- a-InGaZnO (In:Ga:Zn = 1:1:4), Zn atom (with a share of the trapped electrons; neighbours O at 1.97, 2.09 and 2.11 Å; nearest metal Zn at 2.42 Å; 1.53 Å from the defect) at an O vacancy with one H 4.2 Å away (charge -1; as H on metal; the missing O was bonded to 4 Zn; the metals nearest to the vacant site are Zn at 1.5 Å, Zn at 1.7 Å, In at 2.1 Å, Zn at 2.7 Å and Zn at 3.3 Å): r2SCAN (remark: not checked against measurements; a learned potential made the glass; it may ionize in a larger cell; metals trap two of the electrons, and in HSE06 such forms are almost never as stable as charge +1; without the cell's charged background, about 0.2 eV higher per unit of positive charge; with the core hole its sign may differ) initial-state Zn 1s binding energy relative to the average for zinc in the defect-free film 0.44 eV, Zn 1s binding energy shift without final-state effects, relative to the same atom in the absence of the defect 0.24 eV
- hydroxylated monoclinic HfO2(001), with 7.6 bridging OH per nm², then modified (OH replaced by Br: 0.9 per nm²), recoil ejection of HfBr from the surface, kick along the outward normal to the group HfBr as a whole, which has 6 Hf-O bonds to the surface and whose Hf lies 2.44 Å below the highest atom, 1.06 nm² cell at 0 K, one trajectory after a recoil of 17.0 eV, the departing fragment being the kicked atoms with any ligands that hung on them, less any that have broken away: r2SCAN molecular dynamics (remark: may be off, as the trajectory didn't conserve energy well) rise of the departing fragment at 149.56 fs 3.51 Å, rise of the departing fragment at 190.7 fs 4.01 Å, rise of the departing fragment at 233.14 fs 4.51 Å, rise of the departing fragment at 281.46 fs 5.00 Å